Computed values

NaScO2 (sodium scandium oxide) (R-3m) (temperature: 300) was studied in Boltzmann equation in PET-MAD, on a structure that the potential relaxed and DFT didn't, where its ratio of coherences' conductivity κ_C to total lattice thermal conductivity at 300 K (Boltzmann equation, machine-learned force field) equals 2.14 %, its four-phonon scattering rate normalized to the total rate for heat-carrying phonons at 300 K (BTE with MLP force constants) equals 10.9 %, its phonon mean-free-path at a normalised accumulated thermal conductivity of 0.5 at 300 K (Peierls–Boltzmann equation, ML interatomic potential) equals 13.6 nm, its phonon thermal conductivity along a at 300 K from the BTE with MLIP force constants equals 14.69 W/mK, its lattice contribution to the thermal conductivity along b at 300 K (Boltzmann transport, ML interatomic potential) equals 14.69 W/mK and its κ_L along c at 300 K (MLIP-BTE) equals 5.62 W/mK.

wurtzite AlN (P63mc) was studied in r2SCAN, of the electrons alone, at long wavelengths, where its birefringence equals 0.047 and its refractive index equals 2.050. In the lab, it shows a refractive index of 2.1 (wurtzite, at 555 nm, 300 K).

Within r2SCAN+U, harmonic, Cu2MgO4 (copper magnesium oxide) (I41/a) (element: Mg) is found to have a r2SCAN+U frequency of the lowest zone-center optical mode (imaginary reported as negative) of 136 cm-1, a highest zone-centre mode frequency from r²SCAN+U, neglecting LO–TO splitting of 702 cm-1, a lowest vibrational frequency among modes that double the unit cell (r2SCAN with Hubbard U, negative for an unstable mode) of 77 cm-1, a largest imaginary phonon frequency (r2SCAN+U, reported as negative, 0 if none) of 0 cm-1, a maximum phonon frequency (r2SCAN+U) of 711 cm-1 and an average vibrational frequency from r2SCAN with a Hubbard U correction of 383 cm-1.

Mg2W3O8 (magnesium tungsten oxide) (P63mc) was studied in HSE, where its calculated direct band gap equals 3.13 eV, its calculated energy gap including spin-orbit interaction equals 3.00 eV, its mass per unit volume equals 8.45 g/cm3 and its decomposition energy (negative if stable) equals 10 meV per atom.

CrWO4 (Cmmm) was studied in r2SCANh, where its calculated energy band gap equals 1.63 eV.

RbInAs4 (rubidium indium arsenide) (C2) (temperature: 300) was studied in r2SCAN+rVV10, where its c-axis lattice thermal conductivity at 300 K from the Boltzmann transport equation with r2SCAN equals 0.60 W/mK.

Within r²SCAN, BiO2 (C2/c) is found to have a G of 46 GPa and a Young modulus of 115 GPa.

NaLuF4 (sodium lutetium fluoride) (Pnma) was studied in r²SCAN, where its ΔE_f equals -3.95 eV/atom.

BaSe2 (barium selenide) (C2/c) (temperature: 600, bands: hse06, carriers: electrons, doping: 19) was studied in strained cells' levels (r2SCAN, without spin-orbit coupling), where its electron deformation potential equals 1.6 eV.

AgBiSnS3 (silver bismuth tin sulfide) (P3m1) was studied in HSE, where its calculated energy band gap equals 0.77 eV.

Within r²SCAN, HBO2 (P21) is found to have a ΔE_f of -1.96 eV/atom. Experimentally, HBO2 (III, orthorhombic, Pnma) has a formation enthalpy of -188.5 kcal/mol (single crystal, 298 K, solution calorimetry).

Within r²SCAN, Na2BaO (sodium barium oxide) (P4/nmm) is found to have a mean atomic volume of 29.1 A^3/atom.

Within r2SCAN+rVV10, LiPo4Te3 (Immm) is found to have a calculated energy band gap of 0.00 eV.

Within r2SCAN+rVV10, PbSe (lead selenide) (I41/amd) is found to have a calculated energy band gap of 1.03 eV. In experiments on PbSe (phase not stated), the band gap is 0.27 eV (300 K, at L point).

Within r2SCAN+rVV10, NF7C (R3m) is found to have a mean atomic volume of 13.9 A^3/atom.

Within strained cells' stresses (r2SCAN+rVV10), Te7S2 (C2) (temperature: 300, bands: hse06, carriers: electrons, doping: 19) is found to have a P-wave modulus (AMSET input) of 41 GPa.